Compound & Space group & Case & Method & Result \\
\hline
In$_4$GeS$_4$ & Pa$\bar{3}$, cubic & Mg$_{Ge}$ defect & the study of a defect (r2SCAN, against HSE06's band edges) & defect's formation energy in mid-gap, under the growth that favours it 2.22 eV \\
ordered In$_{0.5}$Ga$_{1.5}$O$_3$ & P$\bar{1}$, triclinic & F$_{i}$ defect & the study of a defect (r2SCAN, against HSE06's band edges) & defect's formation energy in mid-gap, under the growth that favours it 2.67 eV; interstitial's formation energy in mid-gap, from its element -0.15 eV \\
6H-SiC & - & Ti$_{Si}$ defect & the study of a defect (r2SCAN, against HSE06's band edges) & defect's formation energy in mid-gap, under the growth that favours it 2.26 eV; defect's formation energy in mid-gap on its cheapest site, under the growth that favours it 2.26 eV \\
calcite-type InBO$_3$ & - & vanadium on the In site & the study of a defect (r2SCAN, against HSE06's band edges) & defect's formation energy in mid-gap, under the growth that favours it 0.22 eV \\
In$_4$SnSe$_4$ & Pa$\bar{3}$, cubic & H$_{i}$ defect & the study of a defect (r2SCAN, against HSE06's band edges) & defect's formation energy in mid-gap, under the growth that favours it 1.05 eV \\
Ca6Sn2O & Fm-3m & interstitial C & the study of a defect (r2SCAN, against HSE06's band edges) & defect's formation energy in mid-gap, under the growth that favours it 0.57 eV; interstitial's formation energy in mid-gap, from its element 0.09 eV \\
zinc-blende Ge$_{0.5}$Si$_{0.5}$ & F$\bar{4}$3m, cubic & Rh$_{Si}$ defect & the study of a defect (r2SCAN, against HSE06's band edges) & defect's formation energy in mid-gap, under the growth that favours it 2.46 eV \\
Ag$_2$Ga$_2$SeS$_3$ & C2, monoclinic & Hg$_{Ga}$ defect & the study of a defect (r2SCAN, against HSE06's band edges) & defect's formation energy in mid-gap, under the growth that favours it 0.71 eV; defect's formation energy in mid-gap on its cheapest site, under the growth that favours it 0.71 eV \\
ZrSnO4 & Cmmm & interstitial F & the study of a defect (r2SCAN, against HSE06's band edges) & defect's formation energy in mid-gap, under the growth that favours it 2.68 eV; mid-gap cost of interstitial F from its element -0.12 eV \\
antifluorite Mg$_2$C & - & Cu$_{i}$ defect & the study of a defect (r2SCAN, against HSE06's band edges) & defect's formation energy in mid-gap, under the growth that favours it 2.75 eV; interstitial's formation energy in mid-gap, from its element 2.46 eV \\
RbBa$_2$As$_5$ & Cmc2$_1$, orthorhombic & H$_{i}$ defect & the study of a defect (r2SCAN+rVV10, against HSE06's band edges) & defect's formation energy in mid-gap, under the growth that favours it 1.22 eV \\
Ba$_2$Bi$_2$O$_5$ & P2$_1$/c, monoclinic & Al$_{i}$ defect & the study of a defect (r2SCAN, against HSE06's band edges) & defect's formation energy in mid-gap, under the growth that favours it 2.62 eV; interstitial's formation energy in mid-gap, from its element -2.48 eV \\
Cd$_2$SnSiP$_4$ & I$\bar{4}$, tetragonal & Rh$_{Si}$ defect & the study of a defect (r2SCAN, against HSE06's band edges) & defect's formation energy in mid-gap, under the growth that favours it 2.50 eV; defect's formation energy in mid-gap on its cheapest site, under the growth that favours it 2.50 eV \\
La$_3$YO$_6$ & R$\bar{3}$, rhombohedral & Fe$_{Y}$ defect & the study of a defect (r2SCAN, against HSE06's band edges) & defect's formation energy in mid-gap, under the growth that favours it 1.07 eV \\
rhombohedral perovskite BiAlO$_3$ & - & Ga$_{i}$ defect & the study of a defect (r2SCAN, against HSE06's band edges, with one trapped carrier's self-interaction removed) & defect's formation energy in mid-gap, under the growth that favours it 3.77 eV; interstitial's formation energy in mid-gap, from its element 1.65 eV \\
Sc$_3$RhO$_6$ & R$\bar{3}$, rhombohedral & O$_{i}$ defect & the study of a defect (r2SCAN, against HSE06's band edges) & defect's formation energy in mid-gap, under the growth that favours it 1.92 eV; interstitial's formation energy in mid-gap, from its element 0.65 eV; defect's formation energy in mid-gap on its cheapest site, under the growth that favours it 1.92 eV \\
BaZn$_2$O$_3$ & Immm, orthorhombic & Cl$_{i}$ defect & the study of a defect (r2SCAN, against HSE06's band edges) & defect's formation energy in mid-gap, under the growth that favours it 5.35 eV \\
Ga2BiP & I-42d & interstitial Mg & the study of a defect (r2SCAN+rVV10, against HSE06's band edges) & defect's formation energy in mid-gap, under the growth that favours it 1.58 eV; interstitial's formation energy in mid-gap, from its element 0.92 eV \\
DyNbO4 & I41/a & interstitial P & the study of a defect (r2SCAN, against HSE06's band edges) & defect's formation energy in mid-gap, under the growth that favours it 2.60 eV; interstitial's formation energy in mid-gap, from its element 1.97 eV \\
Cu$_2$Ga$_2$Te$_3$S & C2, monoclinic & Co$_{Cu}$ defect & the study of a defect (r2SCAN+rVV10, against HSE06's band edges) & defect's formation energy in mid-gap, under the growth that favours it 0.36 eV \\
Be$_2$SnSiAs$_4$ & I$\bar{4}$, tetragonal & Ga$_{Si}$ defect & the study of a defect (r2SCAN, against HSE06's band edges) & defect's formation energy in mid-gap, under the growth that favours it -0.20 eV; defect's formation energy in mid-gap on its cheapest site, under the growth that favours it -0.20 eV \\
In$_2$Se$_5$ & C2/m, monoclinic & Sb$_{Se}$ defect & the study of a defect (r2SCAN+rVV10, against HSE06's band edges, with one trapped carrier's self-interaction removed) & defect's formation energy in mid-gap, under the growth that favours it 0.47 eV \\
Cu$_2$Nb$_8$O$_{21}$ & C2/m, monoclinic & Mg$_{i}$ defect & the study of a defect (r2SCAN, against HSE06's band edges, with one trapped carrier's self-interaction removed) & defect's formation energy in mid-gap, under the growth that favours it 2.36 eV; interstitial's formation energy in mid-gap, from its element -2.81 eV \\
Ca4Ta6O19 & I23 & interstitial P & the study of a defect (r2SCAN, against HSE06's band edges) & defect's formation energy in mid-gap, under the growth that favours it -3.45 eV; interstitial's formation energy in mid-gap, from its element -3.78 eV \\
Cu2GeO3 & Cc & Cr on Ge's site & the study of a defect (r2SCAN, against HSE06's band edges) & defect's formation energy in mid-gap, under the growth that favours it 0.27 eV \\
Y$_3$Ga$_5$O$_{12}$ & Ia$\bar{3}$d, cubic & S$_{i}$ defect & the study of a defect (r2SCAN, against HSE06's band edges) & defect's formation energy in mid-gap, under the growth that favours it 4.96 eV; interstitial's formation energy in mid-gap, from its element 4.96 eV \\
Bi3Ga5O12 & Ia-3d & interstitial Ag & the study of a defect (r2SCAN, against HSE06's band edges) & defect's formation energy in mid-gap, under the growth that favours it 4.35 eV; interstitial's formation energy in mid-gap, from its element 4.35 eV \\
Sr$_2$PtTiO$_6$ & I4/m, tetragonal & Ni$_{i}$ defect & the study of a defect (r2SCAN, against HSE06's band edges, with one trapped carrier's self-interaction removed) & defect's formation energy in mid-gap, under the growth that favours it 3.92 eV; interstitial's formation energy in mid-gap, from its element 2.08 eV \\
BiInTe$_3$ & P2$_1$/m, monoclinic & O$_{i}$ defect & the study of a defect (r2SCAN+rVV10, against HSE06's band edges) & defect's formation energy in mid-gap, under the growth that favours it 0.96 eV; interstitial's formation energy in mid-gap, from its element -1.53 eV \\
SbAs$_3$Te$_6$ & P2$_1$/m, monoclinic & Co$_{i}$ defect & the study of a defect (r2SCAN+rVV10, against HSE06's band edges) & defect's formation energy in mid-gap, under the growth that favours it 1.50 eV; interstitial's formation energy in mid-gap, from its element 0.34 eV \\
pyrite-type GeN$_2$ & - & Pd$_{Ge}$ defect & the study of a defect (r2SCAN, against HSE06's band edges) & defect's formation energy in mid-gap, under the growth that favours it 1.59 eV \\
orthorhombic SiSe$_2$ & Ibam, orthorhombic & F$_{Se}$ defect & the study of a defect (r2SCAN+rVV10, against HSE06's band edges) & defect's formation energy in mid-gap, under the growth that favours it 1.72 eV \\